Simulation summary

Formula	Space group	System	Theory	Remark	Result
MnFe3Co2	Pm	-	r2SCAN	-	magnetic moment 2.55 μB per atom
Fe3PtPd2Ni2	Amm2	+0.5% biaxial strain parallel to (010)	EAM (force field)	-	cell volume per atom 12.6 A^3/atom
Pt3AgCu4	Pmm2	-	LDA	-	near-Fermi-level density of states (DOS, window half-width ≈ 0.2 eV) 0.491 states/eV per atom
YPo	P63/mmc	-	PBEsol	without LO-TO splitting	top zone-centre optical mode 160 1/cm